cubic Y2O3 [Ia-3], Ca on Y's site, charge -1, on the Y site with 6 O at 2.28 Å, atom: Y with 6 O at 2.22 to 2.36 Å, 3.5 Å from the defect | r²SCAN ΔSCF (remark: such values missed their lab check, which had only other elements) | Y 3d binding energy shift with respect to the corresponding site in the pristine bulk -0.36 eV | Y 3d XPS chemical shift vs. the mean of all yttrium sites in the defect-free crystal -0.39 eV | initial-state Y 3d binding-energy shift with respect to the corresponding site in the pristine crystal -0.36 eV | final-state term of the Y 3d CLS (referenced to the equivalent site in the defect-free bulk) 0.00 eV
wurtzite AlN [P63mc], Y on Al's site next to a vacancy of N, charge +1, atom: Y with 4 N at 2.15 to 2.85 Å, part of the defect | HSE06 ΔSCF on r²SCAN geometries (remark: such values missed their lab check, which had only other elements) | Y 3d XPS chemical shift vs. Y on the Al site (q = 0) 0.90 eV